DFT results

a shorted capacitor of wurtzite Zn0.67Mg0.33O (0001) between Hf(0001) electrodes, 8 cation planes thick, ordered alloy with zigzag chains of the rarer cation, hcp Hf strained to fit the film, single domain, at the interface that the polarization points away from
functional: r²SCAN+rVV10
remark: not checked against measurements; an interface reacted
areal density of contacts from the film's Mg to the electrode's Hf: 11.0 per nm²
shortest length of contacts from the film's Mg to the electrode's Hf: 3.06 Å
mean length of contacts from the film's Mg to the electrode's Hf: 3.15 Å